First-principles data

With DFT-r2SCAN, we obtain for In2W3O12 (P213, #198) a bulk modulus B0 of 43 GPa.
With DFT-r2SCAN, we obtain for NaLiS (P4/nmm, #129) a bulk modulus B0 of 38 GPa.